First-principles data

Task: estimate the r2SCAN meta-GGA result for 2H-NbSe2.
Answer: spin polarisation of the current, negative for the minority spin 21 %, lowest plasma frequency of any direction 1.05 eV, highest plasma frequency of any direction 1.35 eV, resistivity times mean free path 78.3 10⁻¹⁶ Ω m², resistivity times mean free path, along the best axis 69.3 10⁻¹⁶ Ω m² and resistivity times mean free path, along the worst axis 105.6 10⁻¹⁶ Ω m²

Task: estimate the r2SCAN meta-GGA result for BSi2Ti6 (#189).
Answer: spin polarisation of the current, negative for the minority spin 0.00 %, lowest plasma frequency of any direction 1.86 eV, highest plasma frequency of any direction 4.46 eV, resistivity times mean free path 17.6 10⁻¹⁶ Ω m², resistivity times mean free path, along the best axis 8.0 10⁻¹⁶ Ω m² and resistivity times mean free path, along the worst axis 44.1 10⁻¹⁶ Ω m²

Task: estimate the r2SCAN meta-GGA result for the niobium boride Nb3B4 (#71).
Answer: spin polarisation of the current, negative for the minority spin 0.00 %, lowest plasma frequency of any direction 5.27 eV, highest plasma frequency of any direction 6.26 eV, resistivity times mean free path 10.9 10⁻¹⁶ Ω m², resistivity times mean free path, along the best axis 8.9 10⁻¹⁶ Ω m² and resistivity times mean free path, along the worst axis 13.0 10⁻¹⁶ Ω m²

Task: estimate the r2SCAN meta-GGA result for the barium niobium oxide Ba2Nb5O9 (#123).
Answer: spin polarisation of the current, negative for the minority spin 0.00 %, lowest plasma frequency of any direction 1.18 eV, highest plasma frequency of any direction 3.65 eV, resistivity times mean free path 30.5 10⁻¹⁶ Ω m², resistivity times mean free path, along the best axis 21.6 10⁻¹⁶ Ω m² and resistivity times mean free path, along the worst axis 178.5 10⁻¹⁶ Ω m²

Task: estimate the r2SCAN meta-GGA result for NiRhSn4 (P4/mmm).
Answer: spin polarisation of the current, negative for the minority spin 0.00 %, lowest plasma frequency of any direction 4.62 eV, highest plasma frequency of any direction 5.56 eV, resistivity times mean free path 15.3 10⁻¹⁶ Ω m², resistivity times mean free path, along the best axis 13.8 10⁻¹⁶ Ω m² and resistivity times mean free path, along the worst axis 19.6 10⁻¹⁶ Ω m²

Task: estimate the r2SCAN meta-GGA result for the hafnium tantalum nitride HfTa2N (#129).
Answer: spin polarisation of the current, negative for the minority spin 0.00 %, lowest plasma frequency of any direction 3.79 eV, highest plasma frequency of any direction 5.19 eV, resistivity times mean free path 11.3 10⁻¹⁶ Ω m², resistivity times mean free path, along the best axis 10.0 10⁻¹⁶ Ω m² and resistivity times mean free path, along the worst axis 15.6 10⁻¹⁶ Ω m²

Task: estimate the r²SCAN+rVV10 result for the tantalum sulfide Ta2S3 (#11).
Answer: spin polarisation of the current, negative for the minority spin 0.00 %, root-mean-square Fermi velocity 2.84 10⁵ m/s, lowest plasma frequency of any direction 1.38 eV, resistivity times mean free path 28.6 10⁻¹⁶ Ω m², resistivity times mean free path, along the best axis 17.0 10⁻¹⁶ Ω m² and resistivity times mean free path, along the worst axis 61.8 10⁻¹⁶ Ω m²

Task: estimate the r²SCAN+rVV10 result for KSrN4 (C2/m).
Answer: spin polarisation of the current, negative for the minority spin 0.00 %, root-mean-square Fermi velocity 2.57 10⁵ m/s, lowest plasma frequency of any direction 1.04 eV, resistivity times mean free path 63.2 10⁻¹⁶ Ω m², resistivity times mean free path, along the best axis 50.1 10⁻¹⁶ Ω m² and resistivity times mean free path, along the worst axis 110.3 10⁻¹⁶ Ω m²

Task: estimate the r2SCAN meta-GGA result for the niobium carbide Nb3C (#182).
Answer: spin polarisation of the current, negative for the minority spin 0.00 %, lowest plasma frequency of any direction 2.71 eV, highest plasma frequency of any direction 4.62 eV, resistivity times mean free path 15.1 10⁻¹⁶ Ω m², resistivity times mean free path, along the best axis 8.6 10⁻¹⁶ Ω m² and resistivity times mean free path, along the worst axis 24.2 10⁻¹⁶ Ω m²

Task: estimate the r²SCAN+rVV10 result for the indium tin telluride InSn3Te4 (#123).
Answer: spin polarisation of the current, negative for the minority spin 0.00 %, root-mean-square Fermi velocity 6.39 10⁵ m/s, lowest plasma frequency of any direction 1.93 eV, resistivity times mean free path 50.1 10⁻¹⁶ Ω m², resistivity times mean free path, along the best axis 40.5 10⁻¹⁶ Ω m² and resistivity times mean free path, along the worst axis 95.6 10⁻¹⁶ Ω m²

Task: estimate the r²SCAN+rVV10 result for the sodium tin sulfide Na3Sn4S8 (#12).
Answer: spin polarisation of the current, negative for the minority spin 0.00 %, root-mean-square Fermi velocity 6.47 10⁵ m/s, lowest plasma frequency of any direction 2.37 eV, resistivity times mean free path 41.5 10⁻¹⁶ Ω m², resistivity times mean free path, along the best axis 31.4 10⁻¹⁶ Ω m² and resistivity times mean free path, along the worst axis 56.0 10⁻¹⁶ Ω m²

Q: What does r2SCAN meta-GGA give for δ-NNb?
A: The spin polarisation of the current, negative for the minority spin is 0.00 %, the lowest plasma frequency of any direction is 9.72 eV, the highest plasma frequency of any direction is 9.72 eV, the resistivity times mean free path is 5.1 10⁻¹⁶ Ω m², the resistivity times mean free path, along the best axis is 5.1 10⁻¹⁶ Ω m² and the resistivity times mean free path, along the worst axis is 5.1 10⁻¹⁶ Ω m².

Task: estimate the r2SCAN meta-GGA result for the magnesium hafnium nitride MgHf4N5 (#87).
Answer: spin polarisation of the current, negative for the minority spin 0.00 %, lowest plasma frequency of any direction 5.27 eV, highest plasma frequency of any direction 7.76 eV, resistivity times mean free path 12.5 10⁻¹⁶ Ω m², resistivity times mean free path, along the best axis 8.2 10⁻¹⁶ Ω m² and resistivity times mean free path, along the worst axis 17.1 10⁻¹⁶ Ω m²

Task: estimate the r2SCAN meta-GGA result for the hafnium zirconium nitride Hf5ZrN3 (#12).
Answer: spin polarisation of the current, negative for the minority spin 0.00 %, lowest plasma frequency of any direction 3.06 eV, highest plasma frequency of any direction 5.28 eV, resistivity times mean free path 15.6 10⁻¹⁶ Ω m², resistivity times mean free path, along the best axis 9.0 10⁻¹⁶ Ω m² and resistivity times mean free path, along the worst axis 25.3 10⁻¹⁶ Ω m²

Q: What does r2SCAN meta-GGA give for Sc2AsS (R-3m)?
A: The spin polarisation of the current, negative for the minority spin is 0.00 %, the lowest plasma frequency of any direction is 4.74 eV, the highest plasma frequency of any direction is 5.17 eV, the resistivity times mean free path is 14.8 10⁻¹⁶ Ω m², the resistivity times mean free path, along the best axis is 13.5 10⁻¹⁶ Ω m² and the resistivity times mean free path, along the worst axis is 15.5 10⁻¹⁶ Ω m².

Task: estimate the r²SCAN+rVV10 result for the Hf-Pd compound Hf2Pd (#139).
Answer: spin polarisation of the current, negative for the minority spin 0.00 %, root-mean-square Fermi velocity 5.54 10⁵ m/s, lowest plasma frequency of any direction 4.66 eV, resistivity times mean free path 12.0 10⁻¹⁶ Ω m², resistivity times mean free path, along the best axis 11.8 10⁻¹⁶ Ω m² and resistivity times mean free path, along the worst axis 12.4 10⁻¹⁶ Ω m²